Simulation summary

Calculations on tetragonal Bi1 Pd2 Zn1 in #123 with r2SCAN yield a calculated Eg (with SOC) of 0.00 eV.
Calculations on tetragonal Ir1 Pd1 Ti2 in #123 with r2SCAN yield a modulus of the Ti atomic spin moment with SO coupling of 0.38 μB.
Calculations on tetragonal Cl5 F1 K2 Re1 in #107 with r2SCAN+rVV10 yield a modulus of the rhenium nuclear quadrupole coupling e²Qq/h of 545 MHz, a frequency of the uppermost Re NQR line of 163 MHz, a Vzz(F) of 10.7 ×10²¹ V/m² and a η of the EFG at F of 0.00.
With r2SCAN+U, we obtain for NaCe2TaO6 in P21/c a site-resolved magnetic moment (Ce) of 0.94 μB.
Calculations on monoclinic Pt2 S1 Sc6 in #14 with r2SCAN yield an atomic volume of 21.2 Å³ per atom.
Calculations on tetragonal Au4 Ca2 Ga3 Zn1 in #115 with r2SCAN yield an interband contribution to ε2 at 3 eV of 4.9 and an interband contribution to ε2 at 5 eV of 6.0.
Calculations on rhombohedral La3 Mg1 Zn4 in #166 with r2SCAN yield an average Bader volume of La of 25.0 Å3, an average Bader volume of Mg of 9.3 Å3 and an average Bader volume of Zn of 28.1 Å3.
With r2SCAN, we obtain for orthorhombic Mg1 O8 Pb2 Pu1 in #65 a formation energy relative to the convex hull of 55 meV per atom, a cohesion energy of 4.61 eV/atom, a ρ of 8.25 g/cm3 and a ΔHf (incl. SOC) of -1.829 eV/atom.